{"compound": "the gas-phase oxidative addition Mo(CO)5 + GeH4 → MoH(GeH3)(CO)5", "method": "ωB97M-V//ωB97X-D3(BJ)", "remark": "this method missed its lab check on transition metals' reaction enthalpies; a species has a lower, rearranged form", "ΔH_rxn at 298 K [kJ mol⁻¹]": -46.3, "ΔrG(100 °C, 1 bar) [kJ mol⁻¹]": 3.0, "ΔrG(200 °C, 1 bar) [kJ mol⁻¹]": 16.6, "ΔrG(300 °C, 1 bar) [kJ mol⁻¹]": 30.1, "ΔrG(400 °C, 1 bar) [kJ mol⁻¹]": 43.3}
{"compound": "gas-phase protolysis Si(CH3)3(N(CH3)2) + CH3SH → Si(CH3)2(N(CH3)2)(SCH3) + CH4", "method": "r²SCAN-D4//ωB97X-D3(BJ)", "ΔH_rxn at 298 K [kJ mol⁻¹]": -76.0}
{"compound": "the gas-phase oxidative addition Ir(CH2CHCH2)(CO)3 + CH3CH2I → Ir(CH2CHCH2)(C2H5)I(CO)3", "method": "r²SCAN-D4//ωB97X-D3(BJ)", "remark": "the same calculation in ωB97M-V missed its lab check on transition metals' reaction enthalpies", "ΔH_rxn at 298 K [kJ mol⁻¹]": -36.4}
{"compound": "protonolysis channel of the gas-phase Ga(CH3)3 + HN(CH3)2 reaction leading to Ga(N(CH3)2)(CH3)2 + CH4", "method": "CCSD(T)//ωB97X-D3(BJ)", "ΔH_rxn at 298 K [kJ mol⁻¹]": -75.3}